Q: What does DFT-r2SCAN give for Co2NiSn6 [Immm]?
A: The crystal density is 8.42 g/cm^3, the E_hull (compound itself excluded from the hull) is 27 meV/atom, the cohesion energy is 3.76 eV atom⁻¹ and the density of states at the Fermi level is 0.30 per eV per atom.

Task: estimate the r2SCAN+U result for CuVO2 [C2/m].
Answer: atomic volume 11.2 Å^3/atom

Q: What does DFT-r2SCAN give for HfZr2 [P6/mmm]?
A: The crystal density is 8.84 g/cm^3, the E_hull (compound itself excluded from the hull) is -19 meV/atom, the cohesion energy is 5.96 eV atom⁻¹ and the density of states at the Fermi level is 0.67 per eV per atom.

Q: What does DFT-r2SCAN give for IrCu3 [Pnma]?
A: The bulk elastic modulus is 203 GPa.

Task: estimate the the Bethe-Salpeter equation (on r2SCAN's bands, from HSE06's gap) result for Zn2(NH2)F3 [P21/m] (gap: HSE06).
Answer: optical gap (first bright exciton, based on the HSE06 fundamental gap) 4.06 eV

Task: estimate the DFT-r2SCAN result for a (001)-oriented Pb2MgZn7Sn2O8 surface [P1] (remark: on the ZnO side of (001), O next to Zn, H to O).
Answer: r2SCAN energy of H2O fragments coadsorbed on neighboring sites -0.55 eV

Q: What does DFT-r2SCAN give for sulvanite Cu3NbS4?
A: The heat of formation is -0.72 eV atom⁻¹.

Task: estimate the DFT-r2SCAN result for βII-Li3VO4.
Answer: stabilization energy due to electron self-trapping 0.94 eV, electron polaron level depth (E_CBM − ε_pol) 1.98 eV and depth of the small electron polaron state localised on vanadium 1.98 eV

Task: estimate the DFT-r2SCAN result for a (11-22)-oriented Ti3N surface [P6322].
Answer: E_surf 2.49 J m⁻²

Q: What does r2SCAN+rVV10 give for Ba5Ru2O9I2 [R-3m]?
A: The bulk elastic modulus is 37 GPa.

Q: What does a learned potential, on slabs that it relaxed and DFT didn't give for LiMg2Cu3 [P63/mmc] (face: (0 0 1))?
A: The weighted surface energy ⟨γ⟩ from the Wulff construction (slabs optimised with an ML potential, not with DFT) is 1.18 J m⁻², the surface area share of the dominant form in the equilibrium morphology (slabs relaxed by ML potential, not DFT) is 20 %, the flatness of the Wulff polyhedron based on surface slabs relaxed only with a machine-learned force field is 1.01, the Wulff shape elongation (MLIP-relaxed slabs, no DFT relaxation) is 1, the Wulff shape sphericity (MLIP-relaxed slabs, no DFT relaxation) is 0.98 and the relative area of the {001} form in the equilibrium morphology (slabs optimised with a machine-learning force field, not by DFT) is 7 %.

Q: What does r2SCAN+rVV10 give for La3Bi2Ni2O4 [I4/mmm]?
A: The calculated E_gap is 0.00 eV.

Q: What does r2SCAN+rVV10 give for Ba2InAsTe2 [Pnma]?
A: The bulk elastic modulus is 31 GPa.

Q: What does r2SCAN+rVV10 give for Cs3Pd4Sn2 [Fmm2]?
A: The atomic volume is 38.8 Å^3/atom.

Q: What does DFT-r2SCAN give for a (001)-oriented BaLaZr3Ru2SnS surface [P4/nmm]?
A: The work function is 1.43 eV.

Task: estimate the DFT-r2SCAN result for SiO(SO4) [C2/c].
Answer: heat of formation -1.88 eV atom⁻¹

Q: What does DFT-r2SCAN give for Ta3PtGa2C [Fd-3m]?
A: The crystal density is 14.61 g/cm^3, the E_hull (compound itself excluded from the hull) is -49 meV/atom, the cohesion energy is 6.80 eV atom⁻¹ and the density of states at the Fermi level is 0.40 per eV per atom.

Q: What does r2SCAN+U give for CsCuMo3O10 [P21/m]?
A: The heat of formation is -1.87 eV atom⁻¹.

Task: estimate the DFT-r2SCAN result for Hf2Zr5B4N4 [R3m] (remark: the magnetic order is undecided).
Answer: largest local moment 0.09 Bohr magnetons, spontaneous magnetization 0.04 T and Fermi-level spin polarization magnitude 22 %

Task: estimate the r2SCAN+U result for Ca12Ti11H2O33 [P1].
Answer: G-modulus 83 GPa and elastic modulus (E) 210 GPa

Task: estimate the r2SCAN+rVV10 result for Y3NTe3 [Pnma].
Answer: bulk elastic modulus 51 GPa

Q: What does DFT-r2SCAN give for a (011)-oriented Sc2FeRu2Al surface [Cmcm]?
A: The E_surf is 2.03 J m⁻².

Task: estimate the r2SCAN+U+rVV10 result for Cr4O5F2 [C2221].
Answer: G-modulus 54 GPa and elastic modulus (E) 137 GPa

Task: estimate the DFT-HSE06 result for Ca3EuCl4F4 [P4mm].
Answer: calculated minimum direct band gap 3.28 eV

Task: estimate the the study of adsorption in HSE06+D4 (starting from r2SCAN's structures) result for the (001) surface of Ta2Ru8Al7Si [Amm2].
Answer: ΔE_H* (HSE06+D4) -0.99 eV, adsorption energy E_ads of CO calculated using HSE06 with the D4 dispersion correction -1.40 eV and HSE06+D4 adsorption energy difference ΔE_H* − ΔE_CO* 0.41 eV

Q: What does r2SCAN+rVV10 give for Sr3SnSe3S [R3m]?
A: The crystal density is 4.62 g/cm^3, the E_hull (compound itself excluded from the hull) is 12 meV/atom and the cohesion energy is 4.48 eV atom⁻¹.

Q: What does DFT-HSE06 give for AgMn14S14I [I-4]?
A: The atomic volume is 22.9 Å^3/atom.

Q: What does GW (G₀W₀@r2SCAN) give for LiOCN [R3m]?
A: The calculated E_gap is 8.36 eV.

Task: estimate the DFT-r2SCAN result for PbO2 [P-1].
Answer: heat of formation -0.88 eV atom⁻¹
As measured, PbO2 (tetragonal, P42/mnm) has a formation enthalpy of -277.4 kJ/mol (298 K).

Task: estimate the DFT-r2SCAN result for a (011)-oriented ScWOs surface [Imma].
Answer: E_surf 2.59 J m⁻²

Task: estimate the r2SCAN+rVV10 result for Cd2Ni(BF4)2F6 [P-3].
Answer: crystal density 4.20 g/cm^3, E_hull (compound itself excluded from the hull) 21 meV/atom and cohesion energy 4.24 eV atom⁻¹

Q: What does DFT-HSE06 give for Sr3Ca2As3 [P63/mcm]?
A: The calculated E_gap is 0.00 eV.